Calculated properties

[GGA-PBEsol] YScInN3 (space group P2/m, monoclinic): bulk modulus B = 184 GPa
[r²SCAN+SOC] orthorhombic PtSi (space group Pnma, orthorhombic), applied [010]–[100] shear of +6.75%: calculated bandgap = 0.0 eV; vs observed: unstrained PtSi (B31, Pnma): band gap 0 eV (a metal, no gap)
[rev-vdW-DF2] Nb2Al (space group I4/mmm): density of states within about 0.2 eV of the Fermi energy = 1.058 states/eV per atom, Fermi velocity averaged over the Fermi surface = 2.861 10⁵ m/s
[GW (G0W0 from HSE06)] spinel CdAl2O4, applied [110]–[001] shear of +3%: calculated bandgap = 5.2 eV
[HSE06+BSE] Sr3SSe2 (space group P-3m1): BSE refractive index at 589 nm = 2.469
[HISS] TiMnCoSn (space group F-43m, cubic), biaxially strained by +3% in the (001) plane (remark: doubtful): calculated bandgap = 1.0 eV
[HSE06 hybrid DFT] Mo4Rh (space group R-3m, rhombohedral): density of states within about 0.2 eV of the Fermi energy = 0.805 states/eV per atom
[GGA-PBEsol] TiCu2Al (space group P2/m, monoclinic): softest optical mode frequency at q = 0 (negative if unstable) = -33.80 cm-1
[rVV10] InSbS3 (space group Pmn2_1, orthorhombic): conduction-band effective mass = 0.46 m0
[optB88-vdW] W2GeC (space group P63/mmc): elastic stiffness coefficient c33 = 306.4 GPa, elastic stiffness coefficient c44 = 91.36 GPa, Poisson's ratio νH in the Hill approximation = 0.360, speed of sound (longitudinal, polycrystalline) = 4.775 km s⁻¹, transverse acoustic velocity vT in polycrystalline form = 2.235 km s⁻¹, Debye temperature ΘD from the average sound velocity = 313.7 K
[SevenNet-l3i5 (machine-learned potential)] Ba2Bi2O7 (space group Imma, orthorhombic): ΔHf = -1.7 eV per atom
[DFT-LDA] NaCaP (space group P4/nmm): calculated minimum direct energy gap = 1.242 eV